Simulation summary

At the r²SCAN+rVV10 level, a gain peak (mostly the O-H stretch of hydrogen-bonded OH bonded to Si; the lower in wavenumber of 2 such) in the infrared difference spectrum (after less before, reacting groups only, field normal to the surface, 20 cm-1 line width) of the step O-H* + SiMe3(NMe2) → O-SiMe3* + HNMe2 on α-quartz SiO2(0001) slab with geminal silanols at 9.7 per nm² (1.4 nm² cell) (remark: not checked against measurements; the product may have lower forms) shows an infrared intensity per cell of a single line as high as the gain peak of 6.6 km/mol. At the r²SCAN+rVV10 level, a gain peak (mostly the rock of CH3 bonded to C) in the infrared difference spectrum (after less before, reacting groups only, field normal to the surface, 20 cm-1 line width) of the step ZnEt2 → ZnEt* + Et* on uncovered (0001) face of ruthenium (1.0 nm² cell) (remark: not checked against measurements; the product may have lower forms) shows an infrared intensity per cell of a single line as high as the gain peak of 38 km/mol. According to r²SCAN+rVV10, a gain peak (mostly the Si-H stretch of SiH3 bonded to C) in the infrared difference spectrum (after less before, reacting groups only, field normal to the surface, 20 cm-1 line width) of the step Si2H6(g) → SiH3* + SiH3* (at the two atoms of one dimer (bare Si and bare C)) on Si(001)-(2×1) slab with the remaining surface sites passivated by hydrogen (2.4 nm² cell) (remark: not checked against measurements; the product may have lower forms) has an infrared intensity per cell of a single line as high as the gain peak of 41 km/mol.